Relaxed structures from a DFT study of interstitial N in Ga7AlAs8 (F-43m)

They can include metastable forms and reference structures, such as a clean host or a free molecule. Learned potentials proposed many of the starting structures, and made any amorphous part.

A periodic cell (Al4As32Ga28N, charge +2, net moment 1 μB), relaxed in DD-RSH-CAM with forces of up to 0.22 eV/Å left:
65
Lattice="0 11.3396 0 -11.3396 0 0 0 0 11.3396" pbc="T T T"
Ga -2.827 8.511 0.002
Ga -0.004 11.334 0.01
As -7.104 1.333 1.29
As -10.005 4.23 1.291
As -4.202 4.293 1.342
As -7.045 7.119 1.356
As -1.388 1.411 1.469
As -1.447 7.096 1.452
As -9.923 9.949 1.467
As -4.242 9.888 1.454
Ga -5.476 2.598 2.559
Ga -8.759 5.861 2.572
Ga -0.03 8.53 2.848
Ga -8.479 0.033 2.851
Ga -11.305 2.855 2.853
Ga -2.872 5.688 2.875
Ga -5.65 8.462 2.878
Ga -2.816 11.313 2.851
As -7.191 4.154 3.469
As -1.42 4.257 4.24
As -7.079 9.917 4.24
As -4.244 1.404 4.27
As -9.757 1.579 4.288
As -4.389 6.945 4.35
As -9.945 7.104 4.274
As -1.401 9.941 4.3
N -7.024 4.269 5.201
Al -11.267 0.07 5.646
Ga -2.882 8.454 5.649
Ga -2.824 2.851 5.661
Ga -0.022 5.66 5.661
Ga -8.486 8.516 5.662
Ga -5.678 11.32 5.659
Ga -8.353 2.982 5.894
Al -5.827 5.501 5.854
As -1.401 1.419 7.054
As -4.219 4.225 7.13
As -7.112 7.114 7.123
As -1.418 7.095 7.076
As -9.918 9.936 7.056
As -4.242 9.921 7.072
As -7.032 1.369 7.16
As -9.963 4.307 7.154
Ga -5.605 2.798 8.543
Ga -0.015 2.812 8.5
Ga -8.537 5.731 8.543
Ga -2.824 5.68 8.488
Ga -5.657 8.512 8.481
Ga -0.007 8.532 8.473
Ga -8.526 11.318 8.507
Ga -2.804 11.33 8.471
As -9.941 1.397 9.918
As -7.084 4.252 9.877
As -1.421 4.269 9.905
As -4.23 7.11 9.904
As -7.067 9.908 9.908
As -1.412 9.925 9.928
As -4.209 1.362 9.957
As -9.972 7.126 9.957
Ga -8.5 2.836 11.261
Ga -2.765 2.794 11.314
Ga -5.665 5.671 11.253
Al -0.081 5.712 11.312
Ga -8.541 8.562 11.32
Al -5.624 11.254 11.312

A periodic cell (Al4As32Ga28N, charge +1), relaxed in DD-RSH-CAM with forces of up to 0.34 eV/Å left:
65
Lattice="0 11.3396 0 -11.3396 0 0 0 0 11.3396" pbc="T T T"
Ga -5.626 5.675 0.007
Ga -11.311 11.302 0.008
Al -11.169 5.885 0.186
As -10.109 3.505 1.153
As -6.992 1.343 1.448
As -1.469 1.331 1.409
As -4.219 4.259 1.417
As -7.037 7.14 1.371
As -9.894 9.901 1.419
As -4.241 9.899 1.413
N -9.945 5.263 1.455
As -1.426 7.163 1.466
Ga -8.602 5.864 2.733
Ga -5.665 2.88 2.832
Ga -2.823 5.685 2.83
Ga -8.489 11.306 2.833
Ga -5.64 8.499 2.856
Ga -0.022 8.577 2.883
Ga -2.889 11.313 2.874
Ga -0.177 2.594 3.042
As -7.182 4.317 4.131
As -9.882 1.343 4.323
As -4.26 1.455 4.262
As -1.408 4.276 4.272
As -4.245 7.065 4.27
As -9.945 7.152 4.286
As -7.058 9.92 4.259
As -1.431 9.968 4.307
Ga -8.477 2.871 5.644
Al -5.699 5.647 5.628
Ga -5.647 0.006 5.671
Ga -2.824 2.841 5.692
Ga -11.306 5.676 5.689
Ga -8.469 8.507 5.681
Ga -2.829 8.49 5.685
Al -0.01 11.335 5.744
As -7.058 1.449 7.061
As -1.382 1.468 7.129
As -9.892 4.253 7.089
As -4.225 4.284 7.08
As -7.052 7.074 7.075
As -1.398 7.079 7.098
As -9.905 9.898 7.079
As -4.221 9.937 7.09
Ga -8.452 11.305 8.432
Ga -2.808 0.02 8.506
Ga -5.613 2.835 8.482
Ga -8.489 5.684 8.49
Ga -11.331 8.504 8.504
Ga -5.625 8.491 8.485
Ga -11.3 2.883 8.557
Ga -2.759 5.651 8.556
As -9.9 1.328 9.856
As -4.2 1.447 9.935
As -7.031 4.281 9.89
As -9.863 7.135 9.909
As -4.218 7.079 9.917
As -1.401 9.925 9.916
As -7.01 9.96 9.884
As -1.247 4.34 10.072
Ga -8.232 2.575 11.114
Ga -2.77 2.877 11.337
Ga -2.822 8.513 11.329
Ga -8.438 8.565 11.291
Al -5.587 11.325 11.322

A periodic cell (Al4As32Ga28N, charge -1), relaxed in HSE06 with forces of up to 0.29 eV/Å left:
65
Lattice="0 11.3396 0 -11.3396 0 0 0 0 11.3396" pbc="T T T"
Ga -5.67 5.696 0.024
Ga -2.85 8.502 0.005
Ga -0.01 11.334 0.015
Al -11.125 5.822 0.238
As -10.261 3.683 1.087
As -1.484 1.355 1.44
As -4.242 4.274 1.43
As -7.021 7.184 1.42
As -9.922 9.925 1.433
As -4.247 9.926 1.408
As -7.017 1.359 1.455
N -9.871 5.449 1.51
As -1.43 7.16 1.452
Ga -2.902 0.003 2.847
Ga -5.692 2.885 2.844
Ga -2.821 5.698 2.839
Ga -8.595 5.906 2.767
Ga -0.058 2.672 2.924
Ga -5.631 8.546 2.851
Ga -0.034 8.563 2.892
Ga -8.504 11.331 2.86
As -7.207 4.328 4.15
As -1.393 4.262 4.248
As -9.919 1.362 4.335
As -4.275 1.462 4.27
As -4.263 7.087 4.271
As -9.939 7.196 4.332
As -7.076 9.93 4.283
As -1.46 9.986 4.292
Al -5.744 5.675 5.624
Ga -5.678 0.037 5.687
Al -0.031 0.013 5.741
Ga -8.512 2.877 5.66
Ga -2.834 2.871 5.678
Ga -11.335 5.7 5.683
Ga -2.848 8.516 5.683
Ga -8.511 8.553 5.728
As -7.094 1.463 7.095
As -1.418 1.483 7.134
As -9.928 4.272 7.105
As -4.298 4.282 7.052
As -7.095 7.097 7.1
As -1.448 7.09 7.099
As -9.947 9.933 7.117
As -4.253 9.954 7.098
Ga -8.52 0.008 8.475
Ga -2.838 0.039 8.521
Ga -5.667 2.868 8.523
Ga -2.86 5.647 8.516
Ga -8.517 5.691 8.53
Ga -5.676 8.527 8.505
Ga -0.02 8.503 8.514
Ga -0.015 2.912 8.59
As -9.927 1.379 9.895
As -4.229 1.471 9.948
As -9.916 7.14 9.917
As -4.275 7.101 9.913
As -1.436 9.929 9.929
As -7.073 9.977 9.904
As -7.1 4.263 9.956
As -1.353 4.416 10
Al -5.627 0.006 11.335
Ga -8.412 2.679 11.312
Ga -2.765 2.903 11.337
Ga -8.474 8.544 11.322

A periodic cell (Al4As32Ga28N, charge -1), relaxed in DD-RSH-CAM with forces of up to 0.30 eV/Å left:
65
Lattice="0 11.3396 0 -11.3396 0 0 0 0 11.3396" pbc="T T T"
Ga -5.67 5.696 0.024
Ga -2.851 8.501 0.003
Ga -0.008 11.333 0.017
Al -11.128 5.825 0.235
As -10.261 3.691 1.087
As -1.481 1.355 1.44
As -4.242 4.273 1.429
As -7.022 7.182 1.42
As -1.428 7.159 1.449
As -9.921 9.921 1.433
As -4.249 9.927 1.403
As -7.01 1.353 1.453
N -9.879 5.453 1.503
Ga -2.904 0.002 2.845
Ga -5.692 2.885 2.845
Ga -2.82 5.697 2.839
Ga -8.603 5.9 2.76
Ga -0.055 2.672 2.927
Ga -5.63 8.545 2.852
Ga -0.035 8.563 2.894
Ga -8.503 11.33 2.86
As -7.211 4.332 4.147
As -1.391 4.263 4.248
As -9.921 1.356 4.341
As -4.274 1.463 4.27
As -4.267 7.082 4.275
As -9.938 7.194 4.331
As -7.075 9.928 4.283
As -1.458 9.993 4.296
Al -5.749 5.672 5.621
Ga -5.678 0.038 5.686
Al -0.033 0.014 5.745
Ga -8.51 2.876 5.661
Ga -2.832 2.871 5.677
Ga -11.334 5.701 5.683
Ga -2.848 8.516 5.683
Ga -8.51 8.552 5.728
As -4.303 4.283 7.045
As -7.093 1.464 7.096
As -1.414 1.485 7.134
As -9.928 4.271 7.106
As -7.091 7.092 7.096
As -1.45 7.088 7.1
As -9.952 9.934 7.114
As -4.254 9.954 7.098
Ga -8.522 0.008 8.473
Ga -2.838 0.039 8.521
Ga -5.666 2.869 8.523
Ga -2.864 5.644 8.514
Ga -8.516 5.69 8.531
Ga -5.678 8.526 8.506
Ga -0.024 8.503 8.513
Ga -0.013 2.913 8.597
As -9.925 1.379 9.899
As -9.919 7.138 9.918
As -4.275 7.1 9.912
As -1.436 9.929 9.93
As -7.07 9.985 9.905
As -4.23 1.471 9.952
As -7.099 4.262 9.957
As -1.347 4.426 10.005
Al -5.623 0.006 11.334
Ga -8.408 2.679 11.315
Ga -2.759 2.905 11.338
Ga -8.472 8.543 11.32
